Within r²SCAN+rVV10, Zn₂Sn₂As₃P (110) (C2) (top layer a half-occupied layer of As, then Zn, As and Sn, from the bulk band edges) is found to have a VBM depth below vacuum of 4.58 eV.